Computed values

rev-vdW-DF2 gives the reaction Ru(PhEt)(chd)* + O* → Ru(cyclo[CH2CHCHCHCHCH])(PhEt)* + OH* on Ru(10-15) precovered with 5.9 O per nm² (1.69 nm² cell, PhEt: ethylbenzene, chd: 1,3-cyclohexadiene) (remark: this method missed its lab check on clean surfaces' barriers; the barrier may be far too high, as the path may not begin at the reactant's lowest pose; the layer rearranges into a higher form than its reference, and a lower one may exist; the search may have missed a lower arrangement of the layer; a lower path, on which other bonds change too, may exist; the clean surface was searched harder than the layer; only an estimate, as no saddle converged; the clean surface's cell may differ in width) an energy of the transition state less that on the clean surface, both relative to the gas of 2.87 eV.
r2SCAN+rVV10//rev-vdW-DF2 gives the surface step TaCl5* + Si* → TaCl4* + SiCl* on the Si-terminated TaSi2(10-12) surface carrying 11.8 preadsorbed Si per nm² (lateral cell area: 1.53 nm²) (remark: the same calculation in rev-vdW-DF2 missed its lab check on clean surfaces' barriers; the surface itself rearranges; the clean surface was searched harder than the layer) an energy of the transition state less that on the clean surface, both relative to the gas of 0.31 eV.
r2SCAN+rVV10//rev-vdW-DF2 predicts that the reaction Al(C2H5)3* → Al(C2H5)2* + C2H5* on Al/Sc-terminated Al3Sc(111) precovered with 2.5 Me-amd per nm² (2.03 nm² cell, Me-amd: N,N'-dimethylacetamidinate) (remark: the same calculation in rev-vdW-DF2 missed its lab check on clean surfaces' barriers; the layer rearranges into a higher form than its reference, and a lower one may exist; the clean surface's cell may differ in width) has an energy of the transition state less that on the clean surface, both relative to the gas of 1.34 eV.
optB88-vdW//rev-vdW-DF2 predicts that the reaction Co(Me-amd)2* + H* → Co(Me-amd)* + HMe-amd* on Co/Si-terminated CoSi(100) precovered with 10.2 H per nm² (1.56 nm² cell, HMe-amd: N,N'-dimethylacetamidine, Me-amd: N,N'-dimethylacetamidinate) (remark: the same calculation in rev-vdW-DF2 missed its lab check on clean surfaces' barriers; the clean surface was searched harder than the layer; DFT didn't follow the whole path; the clean surface's cell may differ in width; it binds differently on the clean surface) has an energy of the transition state less that on the clean surface, both relative to the gas of 1.98 eV.
rev-vdW-DF2 gives the surface reaction SiH2I2* → SiH2I* + I* on CsCl-type RuSi (110), Ru/Si-terminated, carrying 14.4 Si per nm² beforehand (lateral cell area: 0.97 nm²) (remark: this method missed its lab check on clean surfaces' barriers; it binds differently on the clean surface; the clean surface's value is doubtful) an energy of the transition state less that on the clean surface, both relative to the gas of 1.83 eV.
rev-vdW-DF2 gives the reaction IrCl(CO)3* + Al* → Ir(CO)3* + AlCl* on Al/Ir-terminated IrAl(110) precovered with 3.9 Al per nm² (lateral cell area: 1.02 nm²) (remark: this method missed its lab check on clean surfaces' barriers; only an estimate, as no saddle converged; the clean surface's cell may differ in width; the clean surface's value is doubtful; the top lies below the separated reactants or products) an energy of the transition state less that on the clean surface, both relative to the gas of 0.62 eV.
optB88-vdW//rev-vdW-DF2 predicts that the reaction Mo((CH3)3CN)2(N(CH3)2)2* → Mo((CH3)3CN)(N(CH3)2)2* + (CH3)3CN* on Mo(110) precovered with 9.1 CO per nm² (1.75 nm² cell) (remark: the same calculation in rev-vdW-DF2 missed its lab check on clean surfaces' barriers; the barrier may be far too high, as the path may not begin at the reactant's lowest pose; the layer rearranges into a higher form than its reference, and a lower one may exist; only an estimate, as no saddle converged; it binds differently on the clean surface) has an energy of the transition state less that on the clean surface, both relative to the gas of 6.25 eV.
r2SCAN+rVV10//rev-vdW-DF2 gives the splitting of surface-bound AlCl3 into surface-bound AlCl2 and Cl on the Al/Rh-terminated (110) face of RhAl already carrying 15.8 adsorbed rhodium atoms per square nanometer (lateral cell area: 1.01 nm²) (remark: the same calculation in rev-vdW-DF2 missed its lab check on clean surfaces' barriers; the clean surface's value is doubtful) an energy of the transition state less that on the clean surface, both relative to the gas of -0.54 eV.
optB88-vdW//rev-vdW-DF2 gives the reaction Co(CH2CHCH2)(CO)3* → Co(CH2CHCH2)(CO)2* + CO* on Si-terminated CoSi2(111) precovered with 6.1 Co per nm² (1.49 nm² cell) (remark: the same calculation in rev-vdW-DF2 missed its lab check on clean surfaces' barriers; the barrier may be far too high, as the path may not begin at the reactant's lowest pose; it binds differently on the clean surface) an energy of the transition state less that on the clean surface, both relative to the gas of -1.94 eV.
r2SCAN+rVV10//rev-vdW-DF2 predicts that ligand elimination from Ti(N(CH3)2)4* to Ti(N(CH3)2)3* + N(CH3)2* on the H-covered (13.2 per nm²) Si-terminated (111) face of C54-TiSi2 (lateral cell area: 1.82 nm²) (remark: the same calculation in rev-vdW-DF2 missed its lab check on clean surfaces' barriers; the layer has a lower arrangement that the search missed; the surface itself rearranges; counts from the reactant's rearranged layer; the top may be too high, as its layer is in a higher form than the reactant's; the search may have missed a lower arrangement of the layer; may include a further rebuilding of the surface) has an energy of the transition state less that on the clean surface, both relative to the gas of 1.30 eV.
r2SCAN+rVV10//rev-vdW-DF2 gives the reaction Pt(CH3)2(CO)2* → Pt(CH2)(CH3)(CO)2* + H* on Si-terminated PtSi(011) (axes b < a < c) precovered with 17.7 Pt per nm² (lateral cell area: 1.58 nm²) (remark: the same calculation in rev-vdW-DF2 missed its lab check on clean surfaces' barriers; the surface itself rearranges; only an estimate, as no saddle converged; the clean surface's value is doubtful; it binds differently on the clean surface) an energy of the transition state less that on the clean surface, both relative to the gas of -1.25 eV.
RPBE//rev-vdW-DF2 gives SiH4* + Cl* → SiH3* + HCl* on Si-terminated tetragonal WSi2(112) at a precoverage of 8.0 Cl/nm² (lateral cell area: 1.24 nm²) (remark: the layer has a lower arrangement that the search missed; the barrier may be too high, as the path starts above the reactants' lowest state; the surface itself rearranges; the layer rearranges into a higher form than its reference, and a lower one may exist; may include a further rebuilding of the surface) an energy of the transition state less that on the clean surface, both relative to the gas of 2.43 eV.